Crystal, System, Method, Remark, Integrated s spin density within the atom's PAW sphere [electrons]
Ga-Zn-O in the amorphous phase (Ga:Zn at. ratio 1:2), "H atom (neighbours Ga at 1.69 Å (which has 3 O), Zn at 1.75 Å (3 O); nearest O at 2.65 and 2.75 Å) at an O vacancy holding one H (charge 0; as H on metal; the missing O was bonded to 1 Ga and 2 Zn; nearest metals Ga at 1.8 Å, Zn at 1.9 Å, Zn at 2.1 Å, Zn at 3.0 Å and Ga at 3.4 Å)", r²SCAN, a learned potential made the glass; this form is never the stable one in HSE06, 0.000